Task: estimate the optB88-vdW//r2SCAN+rVV10 result for the reaction [C4H9S]* + Mo(PhEt)2 → [C4H9S]Mo(PhEt)* + PhEt (Mo(PhEt)2 = bis(ethylbenzene)molybdenum) at a full inhibitor layer of butanethiol (bound by BuSH → C4H9S* + ½ H2; 6.1 per nm²) on pristine W(110) (1.48 nm² supercell) (remark: not checked against measurements; from a constrained structure, not a true saddle; its electronic state is in doubt).
Answer: activation energy E$_a$ referenced to the adsorbed state 9.97 eV

Q: What does r2SCAN+rVV10 give for the reaction MoOCl4 → MoCl4* + O* on pristine Rh(111) (0.99 nm² supercell) (remark: this method missed its lab check on barriers; a lower path may exist; a lower, reacted state exists; r2SCAN+rVV10's magnetism here may be an artefact)?
A: The activation energy E$_a$ referenced to the adsorbed state is 0.86 eV.

Q: What does rev-vdW-DF2//r2SCAN+rVV10 give for the reaction C3H8ClSi* + H2O → SiMe3Cl + OH* at a full inhibitor layer of chlorotrimethylsilane (bound by SiMe3Cl → SiC3H8Cl* + ½ H2; 2.5 per nm²) on pristine Ru(0001) (1.57 nm² supercell) (remark: r2SCAN+rVV10 missed its lab check on layers' densities and losses; a barrierless path may exist; a higher saddle may lie on the way; includes a rearrangement of the surface; other bonds change too; some of the layer's molecules broke further as it was packed)?
A: The activation energy E$_a$ referenced to the adsorbed state is 0.42 eV.

Q: What does rev-vdW-DF2//r2SCAN+rVV10 give for the reaction Ru(EtCp)(NC4H4) → C11H12NRu* + H* (by C-H scission, on the surface's metal atoms; Ru(EtCp)(NC4H4) = (ethylcyclopentadienyl)(pyrrolyl)ruthenium) at a full inhibitor layer of butanethiol (bound by BuSH → C4H9S* + ½ H2; 5.6 per nm²) on bare TiN(100) (1.78 nm² cell) (remark: not checked against measurements; a structure isn't fully relaxed; from a constrained structure, not a true saddle; its electronic state is in doubt; the inhibitors move aside, over an unknown barrier; the reference layer relaxed to a lower form)?
A: The activation energy E$_a$ referenced to the adsorbed state is 6.47 eV.

Task: estimate the rev-vdW-DF2//r2SCAN+rVV10 result for the reaction Ru(chd)(CO)3 → C9H7O3Ru* + H* (by C-H scission; Ru(chd)(CO)3 = tricarbonyl(1,3-cyclohexadiene)ruthenium) on disordered RuO2 layer on Ru(0001), with 3.8 OH per nm² (a model of ruthenium's native oxide) (1.57 nm² cell) (remark: r2SCAN+rVV10 missed its lab check on barriers; a lower, reacted state exists; its electronic state is in doubt; one patch of a glass that a learned potential made).
Answer: activation energy E$_a$ referenced to the adsorbed state 1.06 eV

Q: What does r2SCAN+rVV10 give for the reaction O-H* + MoCl5 → O-MoCl4* + HCl at a full inhibitor layer of aniline (bound by aniline + OH* → C6H6N* + H2O; 3.3 per nm²) on hexagonal-phase La$_2$O$_3$(0001) hydroxylated to 10.0 OH groups/nm² (1.20 nm² supercell) (remark: not checked against measurements; a surface atom is drawn up, over an unknown barrier; from a constrained structure, not a true saddle; the adsorbed precursor is ionized, so this holds only at about one per cell; the reference layer relaxed to a lower form; the slab has a lower form; the surface has many forms, and lower ones may exist; the true top may be higher)?
A: The activation energy E$_a$ referenced to the adsorbed state is 1.12 eV.

Q: What does optB88-vdW//r2SCAN+rVV10 give for the reaction Mo(PhEt)2 → Mo(PhEt)* + PhEt (Mo(PhEt)2 = bis(ethylbenzene)molybdenum) on α-cristobalite SiO$_2$(101) slab terminated by single silanols at a coverage of 4.9 nm⁻² (1.63 nm² supercell) (remark: r2SCAN+rVV10 missed its lab check on barriers; a lower path may exist; the products lie above the transition state)?
A: The activation energy E$_a$ referenced to the adsorbed state is 2.33 eV and the apparent activation energy relative to the separated reactants is 1.12 eV.

Task: estimate the ωB97M-V//r2SCAN+rVV10 result for the reaction O-H* + Hf(MeCp)2Me(OMe) → O-Hf(MeCp)2(OMe)* + CH4 (Hf(MeCp)2Me(OMe) = methoxo(methyl)bis(methylcyclopentadienyl)hafnium) on (0001) face of 4H-SiC with a single OH on every outermost silicon (0.98 nm² supercell) (remark: r2SCAN+rVV10 missed its lab check on barriers; on the hexagonally stacked one of this polytype's two terraces; the saddle may be that of another motion).
Answer: activation energy E$_a$ referenced to the adsorbed state 1.31 eV and apparent activation energy relative to the separated reactants 0.38 eV